Computed values

Mo₁₃PdS₂₆ [R3], neutral S vacancy (V_{S}) by HSE06+D3 → change in total cell magnetization due to one vacancy 0.00 Bohr magnetons
Au₃CuTi₄ [P4mm], neutral Cu vacancy (V_{Cu}) by PBEsol → change in total cell magnetization due to one vacancy 0.00 Bohr magnetons
Ta₄Ti₆Hg₄O₂₅ [C2], neutral O vacancy (V_{O}) by r²SCAN+U → change in total cell magnetization due to one vacancy 0.00 Bohr magnetons
YLu₂N₃ [Immm], neutral N vacancy (V_{N}) by r²SCAN → change in total cell magnetization due to one vacancy 0.00 Bohr magnetons